First-principles data

* amorphous InGaZnO_x (In/Ga/Zn molar ratio 10/1/1), O atom (neighbours Zn at 2.06 Å (which has 5 O), In at 2.10 Å (5 O), In at 2.17 Å (6 O), In at 2.19 Å (6 O)), non-defective cell, melt-quench realization 5: LAK ΔSCF on r2SCAN geometries (remark: not checked against measurements; a learned potential made the glass) O 1s core-level shift (CLS) from the mean O binding energy in the pristine film -0.10 eV
* indium gallium oxide (amorphous, 1 In per 5 Ga), O atom (of a hydroxyl; neighbours Ga at 2.02 Å (which has 5 O), Ga at 2.03 Å (5 O); H at 0.973 Å; 0.97 Å from the defect) at interstitial H (charge -1; as a hydroxyl; nearest metals Ga at 2.3 Å, Ga at 2.5 Å, Ga at 2.6 Å, Ga at 2.7 Å and Ga at 2.9 Å): HSE06 ΔSCF on r2SCAN geometries (remark: a learned potential made the glass; metals trap two of the electrons, and in HSE06 such forms are almost never as stable as charge +1; includes a lasting rearrangement of the glass; without the cell's charged background, about 0.2 eV higher per unit of positive charge) O 1s core-level shift (CLS) from the mean O binding energy in the pristine film 0.56 eV
* bare m-HfO$_{2}$(001) surface, O atom (bonded to O, and to O of the surface) of intact adsorbed O3, areal coverage of 0.95 per square nanometer: PBEsol ΔSCF on r2SCAN+rVV10 geometries (remark: not checked against measurements; the surface is metastable, as it has a lower form; at best metastable, as a reacted form is lower; a bond of the surface opens; less sure, as electrons probably drifted into a level that the hole pulls down) O 1s core-level shift (CLS) from O bonded to O in the free O$_{3}$ molecule -0.95 eV
* amorphous InGaZnO_x (In/Ga/Zn molar ratio 1/2/1), O atom (neighbours Ga at 1.85 Å (which has 4 O), Ga at 1.86 Å (5 O), Zn at 2.08 Å (4 O); 3.37 Å from the defect) at an O vacancy with one H 3.9 Å away (charge -1; as H on metal; the missing O was bonded to 1 In and 2 Ga; the metals nearest to the vacant site are In at 1.4 Å, Ga at 1.7 Å, Zn at 2.2 Å, Ga at 2.8 Å and Zn at 3.6 Å): HSE06 ΔSCF on r2SCAN geometries (remark: not checked against measurements; a learned potential made the glass; metals trap two of the electrons, and in HSE06 such forms are almost never as stable as charge +1; without the cell's charged background, about 0.2 eV higher per unit of positive charge) O 1s core-level shift (CLS) from the mean O binding energy in the pristine film -0.08 eV
* (100) surface of Si$_{0.5}$Ge$_{0.5}$ with each dimer capped by OH at silicon and H at germanium, the groups alternating sides along the row, O atom (in O3Ru; bonded to Ru, and to 2 Si of the surface) of reacted RuO4 (split into O2Ru (on Ge and Si), O (on Si) and O (on Ge and Si)), areal coverage of 0.82 per square nanometer: PBEsol ΔSCF on r2SCAN+rVV10 geometries (remark: not checked against measurements; one random arrangement of the alloy; other products may be lower) E$_{B}$(O 1s) − E$_{B}$(O 1s, O bonded to Ru in RuO$_{4}$ gas) -3.07 eV
* periclase (MgO), complex formed by a fluorine dopant on an oxygen site and a fluorine dopant on an oxygen site, charge 0, atom: O with 6 Mg at 2.04 to 2.17 Å, 3.4 Å from the defect: HSE06 ΔSCF on r2SCAN geometries (remark: such values missed their lab check) O 1s binding energy shift with respect to the pristine bulk -0.63 eV
* gallium zinc oxide (amorphous, 1 Ga per 5 Zn), O atom (neighbours Ga at 1.79 Å (which has 4 O), Ga at 1.83 Å (4 O), Zn at 2.12 Å (5 O)), non-defective cell, melt-quench realization 5: r2SCAN ΔSCF (remark: not checked against measurements; a learned potential made the glass) O 1s core-level shift (CLS) from the mean O binding energy in the pristine film 0.31 eV
* indium zinc oxide (amorphous, 1 In per 2 Zn), O atom (neighbours Zn at 1.95 Å (which has 5 O), Zn at 1.95 Å (4 O), Zn at 2.01 Å (5 O), In at 2.11 Å (5 O); 3.52 Å from the defect) at an O vacancy holding one H (charge +1; as H on metal; the missing O was bonded to 1 In and 3 Zn; nearest metals Zn at 1.7 Å, Zn at 2.0 Å, Zn at 2.3 Å, In at 2.8 Å and In at 3.1 Å): r2SCAN ΔSCF (remark: not checked against measurements; a learned potential made the glass; includes a lasting rearrangement of the glass; without the cell's charged background, about 0.2 eV higher per unit of positive charge) O 1s core-level shift (CLS) from the mean O binding energy in the pristine film 0.26 eV
* a-HfO$_{2}$/a-SiO$_{2}$ stack, O atom (bonded to 4 Hf at 2.11 to 2.69 Å; 2.5 Å from the defect's centre; 2.7 Å into the amorphous HfO2 from the interface) at interstitial O (charge 0; 1.8 Å into the amorphous HfO2 from the interface) in a stack: r2SCAN ΔSCF on HSE06 geometries (remark: atoms' shifts narrowly missed their lab check; one small model of the interface; includes a wider rearrangement of the stack; atoms move off their sites) O 1s binding energy shift with respect to the same atom without the defect 0.24 eV
* a-Al$_{2}$O$_{3}$/a-InGaZnO$_{4}$ stack, O atom (bonded to 1 H at 0.96 Å, 1 Zn at 1.96 Å and 2 In at 2.20 to 2.36 Å; bonded to the added H; 3.1 Å into the amorphous InGaZnO4 from the interface) at an O vacancy with added H (charge +3; 2.1 Å into the amorphous InGaZnO4 from the interface) in a stack: r2SCAN ΔSCF on HSE06 geometries (remark: atoms' shifts narrowly missed their lab check; one small model of the interface; includes a wider rearrangement of the stack; an unsure alignment; atoms move off their sites; the passivant doesn't stay bonded at the defect) O 1s binding energy shift with respect to the same atom without the defect 2.47 eV
* amorphous Al2O3 on amorphous In3GaZn2O8, O atom (bonded to 1 H at 1.00 Å, 1 Zn at 1.97 Å, 1 Ga at 2.02 Å and 1 In at 2.35 Å; bonded to the added H; 1.6 Å into the amorphous In3GaZn2O8 from the interface) at an O vacancy with added H (charge +3; 0.9 Å into the amorphous In3GaZn2O8 from the interface) in a stack: PBEsol ΔSCF on HSE06 geometries (remark: atoms' shifts narrowly missed their lab check; one small model of the interface; includes a wider rearrangement of the stack; atoms move off their sites; the passivant doesn't stay bonded at the defect) ΔBE(O 1s) vs. the interior mean of defect-free amorphous In$_{3}$GaZn$_{2}$O$_{8}$ 1.92 eV, initial-state contribution to the O 1s core-level shift relative to the mean line position inside defect-free amorphous In$_{3}$GaZn$_{2}$O$_{8}$ 1.19 eV, ΔBE(O 1s), final-state component, w.r.t. avg. BE inside defect-free a-In$_{3}$GaZn$_{2}$O$_{8}$ 0.73 eV
* OH-terminated α-cristobalite SiO$_{2}$(101) bearing 4.9 single Si–OH groups per square nanometer, O atom (in CH3AlClO3; bonded to 2 O) of the adsorbed product of the step O-AlMeCl* + O3 → O-AlCl(CH2-OOOH)* (earlier: AlMe2Cl monomer binds at O-H and loses Me as CH4), areal coverage of 0.61 per square nanometer: r2SCAN ΔSCF on r2SCAN+rVV10 geometries (remark: not checked against measurements; the product may have lower forms; less sure, as electrons probably drifted into a level that the hole pulls down) O 1s XPS binding-energy shift relative to O bonded to 2 O in O$_{3}$ gas -6.29 eV, screening (final-state) part of the O 1s binding-energy shift vs. O bonded to 2 O in O$_{3}$(g) -2.13 eV
* bare Cu(100) slab, O atom (bonded to C, and to 2 Cu of the surface; one of 2 alike) of intact adsorbed Mo(CO)6, areal coverage of 0.99 per square nanometer: PBEsol ΔSCF on r2SCAN+rVV10 geometries (remark: not checked against measurements; at best metastable, as a reacted form is lower) core-level shift (CLS) of O 1s, after addition of the surface's pre-adsorption work function, with respect to O bound to C in the free hexacarbonylmolybdenum(0) molecule -3.67 eV
* a-SiO$_{2}$/a-InGaZnO$_{4}$ stack, O atom (bonded to 1 O at 1.45 Å and 2 Zn at 1.99 to 2.04 Å; bonded to the added O; 2.5 Å into the amorphous InGaZnO4 from the interface) at interstitial O (charge 0; 1.7 Å into the amorphous InGaZnO4 from the interface) in a stack: PBEsol ΔSCF on HSE06 geometries (remark: atoms' shifts narrowly missed their lab check; one small model of the interface; a final state kept from drawing electrons into an empty level) O 1s binding energy shift with respect to the same atom without the defect 1.19 eV, initial-state component of the O 1s CLS vs. the same atom in the defect-free cell 0.66 eV, core-hole screening contribution to the O 1s shift with respect to the same atom in the absence of the defect 0.53 eV
* amorphous InGaZnO_x (In/Ga/Zn molar ratio 2/3/1), O atom (of a hydroxyl; neighbours In at 2.29 Å (which has 6 O), In at 2.38 Å (5 O), In at 2.41 Å (6 O); H at 0.983 Å; 0.98 Å from the defect) at interstitial H (charge -1; as a hydroxyl; nearest metals Ga at 2.3 Å, In at 2.8 Å, In at 2.8 Å, In at 2.9 Å and Ga at 2.9 Å): LAK ΔSCF on r2SCAN geometries (remark: a learned potential made the glass; metals trap two of the electrons, and in HSE06 such forms are almost never as stable as charge +1; includes a lasting rearrangement of the glass; without the cell's charged background, about 0.2 eV higher per unit of positive charge) O 1s core-level shift (CLS) from the mean O binding energy in the pristine film 0.88 eV
* nitrided SiO2 on Si(001), O atom (bonded to 1 P at 1.63 Å and 1 Si at 1.64 Å with an angle of 135°; bonded to the added P; 5.6 Å into the amorphous SiO2 from the other interface) at a Si dangling bond (backed by three O) with P in place of the Si (charge 0; 5.9 Å into the amorphous SiO2 from the interface) in a stack: r2SCAN ΔSCF on HSE06 geometries (remark: atoms' shifts narrowly missed their lab check; one small model of the interface) ΔBE(O 1s) vs. the interior mean of defect-free amorphous SiO$_{2}$ 0.09 eV
* amorphous InGaZnO_x (In/Ga/Zn molar ratio 1/4/1), O atom (neighbours In at 2.08 Å (which has 5 O), In at 2.12 Å (5 O), In at 2.12 Å (6 O); 2.32 Å from the defect) at an O vacancy (charge +2; the missing O was bonded to 3 In and 1 Ga; nearest metals In at 2.4 Å, In at 2.5 Å, In at 2.5 Å, Ga at 2.5 Å and Ga at 3.2 Å): LAK ΔSCF on r2SCAN geometries (remark: not checked against measurements; a learned potential made the glass; includes a lasting rearrangement of the glass; without the cell's charged background, about 0.2 eV higher per unit of positive charge) O 1s core-level shift (CLS) from the mean O binding energy in the pristine film -0.06 eV
* gallium zinc oxide (amorphous, 1 Ga per 2 Zn), O atom (of those within 4 Å) whose 1s level changes most at interstitial H (charge -1): HSE06 ΔSCF on r2SCAN geometries (remark: not checked against measurements; a learned potential made the glass; without the cell's charged background, about 0.2 eV higher per unit of positive charge; some sites include a lasting rearrangement of the glass; most sites probably have a lower form) O 1s BE shift vs. the defect-free film's O mean (average of the 5 sites with 4 Zn as bonded neighbors) -0.72 eV
* amorphous InGaZnO_x (In/Ga/Zn molar ratio 5/1/6), O atom (neighbours Zn at 1.94 Å (which has 4 O), Zn at 2.00 Å (4 O), In at 2.11 Å (4 O), In at 2.11 Å (6 O); 2.87 Å from the defect) at an O vacancy holding two H (charge 0; as two H on metals; the missing O was bonded to 1 In and 2 Zn; nearest metals Zn at 1.9 Å, In at 2.1 Å, Zn at 2.1 Å, Zn at 2.8 Å and Zn at 3.0 Å): HSE06 ΔSCF on r2SCAN geometries (remark: not checked against measurements; a learned potential made the glass; includes a lasting rearrangement of the glass) O 1s core-level shift (CLS) from the mean O binding energy in the pristine film -0.23 eV
* hexagonal La$_{2}$O$_{3}$, complex formed by a silicon dopant on a lanthanum site and an oxygen self-interstitial, charge -1, on the O site with 4 La at 2.37 to 2.45 Å, atom: O with 1 Si at 1.63 Å and 3 La at 2.49 to 2.62 Å, part of the defect: PBEsol ΔSCF on r2SCAN geometries (remark: such values missed their lab check) ΔE$_{B}$(O 1s) relative to the perfect-crystal O site average 0.31 eV
* monoclinic Ga$_{2}$O$_{3}$, complex formed by a hafnium dopant on a gallium site and a magnesium dopant on a gallium site, charge 0, on the Ga site with 6 O at 1.94 to 2.07 Å, atom: O with 2 Ga at 1.86 to 2.02 Å, 1 Hf at 2.10 Å and 1 Mg at 2.19 Å, 2.1 Å from the defect: PBEsol ΔSCF on r2SCAN geometries (remark: such values missed their lab check) O 1s XPS chemical shift vs. the equivalent site in the defect-free crystal -0.03 eV, ΔE$_{B}$(O 1s) relative to the perfect-crystal O site average 0.08 eV
* gallium zinc oxide (amorphous, 2 Ga per 1 Zn), O atom (of a hydroxyl; neighbours Ga at 1.91 Å (which has 5 O), Zn at 1.93 Å (4 O); H at 0.984 Å; 0.98 Å from the defect) at interstitial H (charge +1; as a hydroxyl; nearest metals Ga at 2.4 Å, Ga at 2.5 Å, Zn at 2.5 Å, Ga at 2.6 Å and Ga at 3.4 Å): LAK ΔSCF on r2SCAN geometries (remark: a learned potential made the glass; includes a lasting rearrangement of the glass; without the cell's charged background, about 0.2 eV higher per unit of positive charge) O 1s core-level shift (CLS) from the mean O binding energy in the pristine film 0.58 eV
* a-HfO$_{2}$/a-In$_{3}$GaZn$_{2}$O$_{8}$ stack, O atom (bonded to 3 Hf at 2.03 to 2.14 Å; 2.7 Å from the defect's centre; 4.0 Å into the amorphous HfO2 from the interface) at interstitial O (charge -2; 2.7 Å into the amorphous HfO2 from the interface) in a stack: HSE06 ΔSCF (remark: atoms' shifts narrowly missed their lab check; one small model of the interface; includes a wider rearrangement of the stack; atoms move off their sites) O 1s binding energy shift with respect to the same atom without the defect -1.03 eV
* TiN(100) (clean surface), O atom (bonded to C and Si, and to Ti of the surface; O-C 1.42 Å, O-Si 1.78 Å, O-surface Ti 2.10 Å; one of 2 alike) of intact adsorbed Si(OEt)4, areal coverage of 0.86 per square nanometer: RPBE ΔSCF on r2SCAN+rVV10 geometries (remark: not checked against measurements; the hole is probably overscreened in this small cell) core-level O 1s binding-energy shift (relative to O bonded to C and Si in gaseous Si(OEt)4, after adding the adsorbate-free surface's work function) -2.05 eV
* amorphous In-Ga oxide (In:Ga = 3:1), O atom (neighbours Ga at 1.98 Å (which has 4 O), In at 2.15 Å (5 O), In at 2.22 Å (5 O), In at 2.27 Å (5 O); 2.7 Å from the defect) at an O vacancy (charge 0; the missing O was bonded to 4 In; nearest metals In at 1.5 Å, In at 2.2 Å, In at 2.2 Å, In at 2.5 Å and In at 3.7 Å): r2SCAN ΔSCF (remark: not checked against measurements; a learned potential made the glass) O 1s core-level shift (CLS) from the mean O binding energy in the pristine film 0.47 eV
* amorphous In-Ga-Zn oxide (In:Ga:Zn = 3:2:1), O atom (neighbours Ga at 1.93 Å (which has 4 O), Zn at 1.97 Å (4 O), Ga at 2.00 Å (4 O), In at 2.21 Å (5 O); 2.47 Å from the defect) at an O vacancy (charge +2; the missing O was bonded to 2 In, 1 Ga and 1 Zn; nearest metals Ga at 2.0 Å, In at 2.1 Å, Zn at 2.2 Å, In at 2.2 Å and In at 3.4 Å): r2SCAN ΔSCF (remark: not checked against measurements; a learned potential made the glass; without the cell's charged background, about 0.2 eV higher per unit of positive charge) O 1s core-level shift (CLS) from the mean O binding energy in the pristine film 1.28 eV
* amorphous InGaZnO_x (In/Ga/Zn molar ratio 5/1/3), O atom (neighbours Ga at 1.90 Å (which has 4 O), Zn at 1.91 Å (4 O), In at 2.13 Å (6 O), Ga at 2.25 Å (5 O)), non-defective cell, melt-quench realization 6: HSE06 ΔSCF on r2SCAN geometries (remark: not checked against measurements; a learned potential made the glass) O 1s core-level shift (CLS) from the mean O binding energy in the pristine film 0.01 eV
* amorphous HfO2 on amorphous InGaZn4O7, O atom (bonded to 1 Ga at 1.88 Å and 3 Zn at 2.02 to 2.17 Å; 5.0 Å from the defect's centre; 5.8 Å into the amorphous InGaZn4O7 from the other interface) at an O vacancy (charge 0; 5.5 Å into the amorphous InGaZn4O7 from the interface) in a stack: PBEsol ΔSCF on HSE06 geometries (remark: atoms' shifts narrowly missed their lab check; one small model of the interface) O 1s binding energy shift with respect to the same atom without the defect 0.26 eV, initial-state component of the O 1s CLS vs. the same atom in the defect-free cell 0.38 eV, core-hole screening contribution to the O 1s shift with respect to the same atom in the absence of the defect -0.12 eV
* amorphous Ga-Zn oxide (Ga:Zn = 1:1), O atom (neighbours Ga at 1.93 Å (which has 4 O), Zn at 2.00 Å (4 O), Zn at 2.04 Å (4 O), Ga at 2.14 Å (4 O); 2.56 Å from the defect) at an O vacancy holding one H (charge +1; as H on metal; the missing O was bonded to 3 Ga; nearest metals Ga at 1.9 Å, Ga at 2.4 Å, Ga at 2.8 Å, Zn at 2.9 Å and Zn at 3.4 Å): LAK ΔSCF on r2SCAN geometries (remark: not checked against measurements; a learned potential made the glass; without the cell's charged background, about 0.2 eV higher per unit of positive charge) O 1s core-level shift (CLS) from the mean O binding energy in the pristine film 0.36 eV
* amorphous In-Zn oxide (In:Zn = 5:1), O atom (neighbours In at 2.14 Å (which has 6 O), In at 2.17 Å (5 O), In at 2.20 Å (6 O), In at 2.46 Å (6 O); 3.7 Å from the defect) at an O vacancy holding one H (charge -1; as H on metal; the missing O was bonded to 3 In; nearest metals In at 1.7 Å, In at 2.0 Å, In at 2.3 Å, In at 2.9 Å and Zn at 3.4 Å): HSE06 ΔSCF on r2SCAN geometries (remark: not checked against measurements; a learned potential made the glass; the structure isn't a minimum in HSE06; it may ionize in a larger cell; metals trap two of the electrons, and in HSE06 such forms are almost never as stable as charge +1; without the cell's charged background, about 0.2 eV higher per unit of positive charge) O 1s core-level shift (CLS) from the mean O binding energy in the pristine film -0.42 eV
* indium zinc oxide (amorphous, 2 In per 1 Zn), O atom (neighbours In at 2.04 Å (which has 5 O), In at 2.10 Å (5 O), In at 2.20 Å (5 O); 2.56 Å from the defect) at an O vacancy holding one H (charge +1; as H on metal; the missing O was bonded to 3 In and 1 Zn; nearest metals In at 2.3 Å, In at 2.4 Å, In at 2.4 Å, Zn at 2.7 Å and In at 2.9 Å): r2SCAN ΔSCF (remark: not checked against measurements; a learned potential made the glass; the structure isn't a minimum in HSE06; includes a lasting rearrangement of the glass; without the cell's charged background, about 0.2 eV higher per unit of positive charge) O 1s core-level shift (CLS) from the mean O binding energy in the pristine film -0.33 eV
* corundum (Al$_{2}$O$_{3}$), complex formed by a calcium dopant on an aluminum site and a fluorine dopant on an oxygen site, charge 0, atom: O with 3 Al at 1.78 to 1.92 Å and 1 Ca at 2.06 Å, 2.1 Å from the defect: PBEsol ΔSCF on r2SCAN geometries (remark: such values missed their lab check) O 1s binding energy shift with respect to the pristine bulk -0.67 eV